Simulation summary

| compound | symmetry | system | theory | remark | result |
|---|---|---|---|---|---|
| a rearranged form of amorphous SiO2 with OH, after replacing 2.8 OH per nm² by Cl | - | 1.45 nm² cell | r²SCAN+rVV10 | a rebuilt layer, which a real surface needn't reach; one patch of a glass that a learned potential made | energy of the highest occupied electronic state in the slab's upper half, with the vacuum level at zero -8.35 eV; LUMO level of the upper half of the slab relative to vacuum -2.30 eV |
| low-density a-InGaZnO₄ model with ρ = 4.75 g·cm⁻³ | - | O atom (bonded to 2 Ga and 1 Zn; 3.44 Å from the defect) at interstitial H (charge +1; as a hydroxyl; nearest metals Ga at 2.3 Å, Ga at 2.6 Å, In at 2.7 Å, Ga at 2.9 Å and Ga at 3.1 Å) | LAK on r²SCAN geometries | such values missed their lab check; a learned potential made the glass; includes a lasting rearrangement of the glass | ¹⁷O quadrupolar coupling constant C_Q 4.47 MHz |
| β-trisilicon tetranitride | - | interstitial Fe (Feᵢ) diffusion, path: the lowest for long-range travel along one line, charge 0 | r²SCAN | the supercell may bias an open shell's anisotropy; not checked against measurements | rate of change of the diffusion barrier with equibiaxial tensile strain in the (001) plane -69 meV/%; minimum strain derivative of the migration barrier over orientations, uniaxial stress along [100] (tensile strain positive) -38 meV/%; maximum strain derivative of the migration barrier over orientations, uniaxial stress along [100] (tensile strain positive) -7 meV/% |
| bare Mo(110) | - | reaction MoCl5 → MoCl4* + Cl* at a full inhibitor layer of acetylacetone (enol) (bound by Hacac → C5H7O2* + ½ H2; 3.3 per nm²), 1.54 nm² cell | rev-vdW-DF2//r²SCAN+rVV10 | not checked against measurements; a product has no bond to the surface, and might desorb | ΔE, separated reactants → adsorbed products -0.88 eV |
| the gas-phase ion-pair formation e⁻ + Ga(NEtMe)2 → Ga(NEtMe)⁺ + NEtMe⁻ + e⁻ | - | - | ωB97M-V//ωB97X-D3(BJ) | not checked against measurements | reaction threshold energy from thermochemistry at 0 K 7.66 eV |
| one Li atom on free-standing monolayer 1H-WS2 with O in place of one S of the upper face | - | - | RPBE on r²SCAN+rVV10 geometries | not checked against measurements | top-to-bottom penetration barrier (Eb) from the as-landed adsorbed state 5.36 eV; penetration barrier from below, relative to the landing site 5.03 eV |
| OH-terminated amorphous HfO₂ (6.7 OH nm⁻²) | - | reaction APTES → C9H22NO3Si* + H* (by N-H scission; APTES = (3-aminopropyl)triethoxysilane), A = 1.19 nm² per cell | ωB97M-V//r²SCAN+rVV10 | not checked against measurements; one patch of a glass that a learned potential made | energy change from isolated reactants to adsorbed products, surface annealed -1.23 eV |
| gaseous GaH3 | - | name: gallium trihydride | B2GP-PLYP-D3(BJ)//ωB97X-D3(BJ) | - | vertical IE 11.21 eV |
| Al₇N₈Sc | Cm | point defect Mo_Sc, ordered alloy | r²SCAN with HSE06 band edges | such peaks were too low in GaN | vertical emission energy for radiative electron capture by the +2 state 2.57 eV |
| amorphous indium-silicon oxide with a cation ratio of In:Si = 14:1 | - | - | HSE | a learned potential made the glass; not checked against measurements; this method's gaps are too narrow, to judge by measurements on In-Ga-Zn oxides; larger cells give narrower gaps | calculated band gap including tail states 2.09 eV |
| an O vacancy in amorphous Ga-Zn oxide (Ga:Zn = 1:5) | - | 150-atom sample no. 4 | HSE06 + transition-state theory with r²SCAN prefactors | a learned potential made the glass; not checked against measurements | trap-limited defect diffusivity at 100 °C as log10(D in cm²/s), EF at the CBM, trapping in charge state 0 -23.4; trap-limited defect diffusivity at 200 °C as log10(D in cm²/s), EF at the CBM, trapping in charge state 0 -18.5; trap-limited defect diffusivity at 300 °C as log10(D in cm²/s), EF at the CBM, trapping in charge state 0 -15.3; trap-limited defect diffusivity at 400 °C as log10(D in cm²/s), EF at the CBM, trapping in charge state 0 -13.1 |
| wurtzite AlN | P63mc | vacancy of Al, net spin 2 μB at charge +1 and 3 μB at charge 0 | HISS | may be a broken-symmetry spin state; such values missed their lab check | structural relaxation energy of the q = +1 state from the atomic positions of the q = 0 state 0.77 eV; Huang–Rhys factor on the q = +1 potential energy surface, starting from the q = 0 structure 11; ħΩ (charge +1, +1/0 configuration coordinate) 63 meV; structural relaxation energy of the q = 0 state from the atomic positions of the q = +1 state 0.59 eV; Huang–Rhys factor on the q = 0 potential energy surface, starting from the q = +1 structure 8.1; ħΩ (charge 0, +1/0 configuration coordinate) 62 meV |
| h-BN-like Al₀.₇₅Sc₀.₂₅N with 8.33% B substitution on the cation sublattice, layers constrained to be planar | - | fully relaxed Al₃₂Sc₁₂B₄N₄₈ supercell, one special quasi-random structure | DFT-LDA | not checked against measurements | energy above the wurtzite phase 117.3 meV per formula unit |
| In-Ga-Zn oxide (amorphous, 1:1:2 metal atomic ratio) | - | O atom (bonded to 2 In and 2 Zn at 2.01 to 2.12 Å), defect-free quenched configuration #6 | HSE06 on r²SCAN geometries | such values missed their lab check; a learned potential made the glass | ¹⁷O quadrupolar coupling constant C_Q 2.18 MHz |
| amorphous As2Se3 | - | reaction As-As + H2O → As-OH + H-As of one molecule with one As-As bond, at one 2.57 Å bond picked as typical, with the attacked As bonded to 2 Se and 1 As, and the leaving As to 2 Se and 1 As at angles of 96° and 97° to the bond | rev-vdW-DF2 on r²SCAN+rVV10 geometries | not checked against measurements; a learned potential made the glass | E(pre-reaction complex) − E(empty glass) − E(free molecule) -0.20 eV |
| Ca/O co-substituted zinc-blende AlN with cation-site Ca and anion-site O fractions of 8.33% and 8.33% respectively | - | fully relaxed Al₄₄Ca₄N₄₄O₄ supercell, one special quasi-random structure | r²SCAN+rVV10 | not checked against measurements | a 4.424 Å |
| aqueous cleavage of the Hf-N bond of Hf(NH2)3-NHHf(NH2)3 (a cluster model of a nitrogen-rich nitride of Hf) by water | - | hydrolysis in pure water, 3 additional explicit water molecules | PBE0-D3(BJ)/SMD//B3LYP-D4 | this method missed its lab check; includes the metal's uptake of water; the metal may hold too few waters; forms with a further bridge, which can be much lower, were left out | complexation free energy at 25 °C (reactant complex minus separated reactants) -377.5 kJ/mol; Gibbs energy of activation Δ‡G from separated reactants (hafnium–nitrogen bond cleavage, T = 25 °C) -329.9 kJ/mol; Gibbs free energy change from the separated reactants to the product complex at 25 °C -340.0 kJ/mol |
| V_O near the a-SiO₂/a-InGaZnO₄ interface | - | 0.7 Å into the amorphous InGaZnO4 from interface 2, total charge +1, reaction: H in the O vacancy → the vacancy + H on a nearby anion | r²SCAN + harmonic transition-state theory | one path at one site in one model; the reactants have a lower arrangement; only H's modes are counted; no tunnelling; not checked against measurements | hydrogen-to-deuterium isotope effect on the forward reaction rate at 125 °C 2.2; hydrogen-to-deuterium isotope effect on the forward reaction rate at 400 °C 1.7 |
| amorphous In-Zn oxide (In:Zn = 1:3) | - | Zn atom (bonded to 4 O at 1.91 to 1.99 Å), defect-free, quenched sample 1 | LAK on r²SCAN geometries | such values missed their lab check; a learned potential made the glass | ⁶⁷Zn C_Q -11.4 MHz |
| solid C9H18N3O6Sb (SMILES CN(C)C(=O)[O][Sb]([O]C(=O)N(C)C)[O]C(=O)N(C)C) | - | P21/c molecular crystal with 4 formula units in the primitive unit cell | rev-vdW-DF2 | this method missed its lab check on differences between like compounds; this functional's sublimation energies depend on the pseudopotentials | sublimation energy excluding zero-point and thermal contributions 149.0 kJ/mol; latent heat of sublimation at 298 K, estimated by subtracting 2RT from the static energy 144.1 kJ/mol; energy required to separate the crystal into isolated molecules frozen at their crystal geometry 188.8 kJ/mol; conformational energy change from the in-crystal to the relaxed gas-phase geometry -39.8 kJ/mol |
| bare TiN(100) | - | tricarbonyl(2,3-dimethylbutadiene)ruthenium adsorbed on a full inhibitor layer of butanal (bound by butanal → C4H7O* + ½ H2; 5.6 per nm²), less one molecule per cell,, 1.78 nm² cell | rev-vdW-DF2//r²SCAN+rVV10 | not checked against measurements; its electronic state is in doubt | energy change on adsorption of the intact molecule (negative if bound) -0.46 eV |
| gas-phase reaction GeH3Cl → GeH3 + Cl | - | - | ωB97M(2)//PBE0-D3(BJ) | - | bond dissociation enthalpy at 298 K 402.3 kJ/mol |
| hcp Ru (101̄3)[12̄10] symmetric tilt grain boundary containing Cu | - | Γ = 1/0.67 atoms/nm² | GGA-PBEsol | the same calculation in r2SCAN missed its lab check | segregation energy at the most stable site, relative to a substitutional site in bulk Ru (negative = favorable segregation) -0.62 eV |
| gaseous Se(tBu)Cl⁻ | - | doublet, anion of: (tert-butyl)chloroselenium | ωB97X-D3(BJ) | - | Se–C interatomic distance (central atom to ligand) 1.968 Å; distance between the selenium and chlorine atoms 2.848 Å; C–Se–Cl angle 91 ° |
| HF* + * → F* + H* on Al/Rh-terminated RhAl(110), with * a surface site | - | - | r²SCAN+rVV10//rev-vdW-DF2 | the same calculation in rev-vdW-DF2 missed its lab check | forward activation barrier from the adsorbed reactant 0.10 eV; ETS relative to the gas-phase reactant -0.17 eV |
| gaseous FeF(CO)2⁻ | - | triplet, anion of: dicarbonylfluoroiron | ωB97X-D3(BJ) | - | zero-point vibrational energy 0.449 eV; lowest normal-mode frequency (harmonic) 69 1/cm; harmonic wavenumber of the highest-frequency mode 1987 1/cm |
| gaseous Rh(C5Me5)(CO)⁺ | - | doublet, cation of: carbonyl(pentamethylcyclopentadienyl)rhodium | ωB97X-D3(BJ) | - | Hirshfeld partial charge on rhodium 0.41 e; Hirshfeld charge on the pentamethylcyclopentadienyl ligand 0.52 e; Hirshfeld charge of the carbonyl ligand 0.07 e; Hirshfeld Nα − Nβ for the Rh atom 0.58; Hirshfeld spin population on the pentamethylcyclopentadienyl ligand 0.34; Hirshfeld fragment spin population ρ_spin of the carbonyl ligand 0.07 |
| gas-phase reaction TaCl4(NHiPr) → TaCl4 + NHiPr | - | - | PBE0-D3(BJ) | - | d(Ta-N) to the leaving ligand in the reactant 1.926 Å; total Mayer-Wiberg bond order to the leaving ligand 1.20; relaxed force constant of the bond that breaks 390 N/m; q_Bader(LG), reactant (LG = leaving group) -0.36 e; electronic dissociation energy with fragments kept at their geometries in the reactant 426 kJ/mol |
| the gas-phase dissociation SiHF2I → SiF2I + H | - | - | ωB97M-V//ωB97X-D3(BJ) | not checked against measurements | dissociation energy at 0 K 3.97 eV |
| Mn at the Rh Σ3 (111)[11̄0] symmetric tilt GB (fcc) | - | substitutional for Rh in the GB plane, 0.75 nm² per solute | r²SCAN | this method missed its lab check | E_seg relative to a substitutional site in bulk Rh (negative if bound) -0.06 eV |
| 4H-SiC/SiO₂ heterostructure formed on the polar faces (model no. 3) | - | Si atom (bonded to 4 C at 1.83 to 1.89 Å; 1.8 Å from the defect's centre; 1.4 Å into the 4H-SiC from the interface at the C face (000-1) of 4H-SiC) at a C dangling bond (backed by three Si) (charge 0; spin moment 1 μB; 1.0 Å into the 4H-SiC from the interface at the C face (000-1) of 4H-SiC) in a stack | HSE06 ΔSCF | atoms' shifts narrowly missed their lab check; one small model of the interface; the mean of any spin-split line; the frozen core made Si's shifts 12% too large in test molecules | ΔEB(Si 2p) relative to the same atom in the defect-free system -0.04 eV |
| zinc blende GeSi | - | point defect S_Si, chemically ordered alloy, total spin moment of 1 μ_B in the +1 charge state and 0 μ_B in the 0 charge state | HSE | such barriers missed their lab check, and real ones can be far lower | Marcus barrier for electron capture in charge state +1 0.76 eV |